hydroxylated monoclinic HfO₂ (-111) facet with 2.3 terminal OH and 2.3 μ-OH groups per nm², surface Hf atom (bonded to 6 O, and to N of the adsorbate; 1.8 Å below the adsorbate-free surface's top heavy atom; one of 2 alike) beside the adsorbed product of the step O-H* + ZrCp(NMe2)3 → O-Zr(C5H5)(NMe2)2* + HNMe2, θ = 0.76 nm⁻² by r²SCAN ΔSCF on r²SCAN+rVV10 geometries (remark: its lab check passed, but had no case like this; its calibration, in a metal, may not carry over; the product may have lower forms; less sure for a transition metal in a compound) -> Hf 4f7/2 core ionization energy (relative to the vacuum level of the surface with no adsorbate, calibrated using one experimental peak) 21.33 eV